Calculated properties

AlN [P63mc, hexagonal], ordered alloy formed by replacing 1 out of every 8 Al atoms with Cd, wurtzite structure, neutral Al7CdN8 cell of symmetry P3m1, in tension along [0001], other stresses relaxed; DFT (r2SCAN); minimum Al–N distance at maximum stress among atoms that are neighbors in the unstrained crystal 1.87 Å; d_max(Al–N) at peak stress over pairs that are neighbors at zero strain 2.49 Å; minimum Cd–N distance at maximum stress among atoms that are neighbors in the unstrained crystal 2.24 Å; d_max(Cd–N) at peak stress over pairs that are neighbors at zero strain 2.26 Å